{"compound": "In₃Pd₄Mg₂", "space_group": "P-3m1", "system": "(11-20) surface, thickness t = 4.5 Å", "method": "DFT-PBEsol", "WF [eV]": 4.18}
{"compound": "NbTi₂CN₂", "space_group": "I4mm", "system": "(110) surface, thickness t = 8.6 Å", "method": "HSE12+SOC", "WF [eV]": 2.92}
{"compound": "IrLi₂Si₃", "space_group": "P6₃/mmc", "system": "(10-10) surface, thickness t = 8.6 Å", "method": "DFT (r2SCAN)", "WF [eV]": 3.91}
{"compound": "ordered PtS₀.₅Se₁.₅", "system": "Sb-for-Se substitution (site 5 of 6) in a sheet, 8.33% Sb substitution", "method": "DFT (r2SCAN)", "remark": "doubtful", "WF [eV]": 5.99}
{"compound": "PdSn", "system": "(110) film, about 10 Å thick, with Si for the outermost Sn", "method": "DFT (r2SCAN)", "WF [eV]": 4.46}
{"compound": "Pd3AuIn", "space_group": "Cmcm", "system": "(100) surface, 6.9 Å film", "method": "DFT (r2SCAN)", "WF [eV]": 4.87}
{"compound": "W₆Ta", "space_group": "R-3", "system": "(10-10) surface, thickness t = 10.3 Å", "method": "r2SCAN+rVV10", "WF [eV]": 4.68}
{"compound": "TaRu2Ge", "system": "(100) film, about 8 Å thick (on the ordered crystal's own axes), with Os for the outermost Ru", "method": "DFT-PBEsol", "WF [eV]": 4.67}
{"compound": "δ-Al₃Pd₂", "system": "(11-20) surface, thickness t = 8.4 Å", "method": "optB88-vdW", "WF [eV]": 4.69}
{"compound": "ZnAgZr₄", "space_group": "P4/mmm", "system": "(110) surface, thickness t = 9.2 Å", "method": "r2SCAN+SOC", "WF [eV]": 4.04}
{"compound": "SrB2C2", "system": "(100) film, about 8 Å thick ({110} on the underlying tetragonal axes), with Ga for the outermost B", "method": "DFT-PBEsol", "WF [eV]": 4.25}
{"compound": "La6CSb2", "space_group": "Fm-3m", "system": "(111) surface, 5.8 Å film", "method": "hybrid DFT (HSE06)", "WF [eV]": 2.75}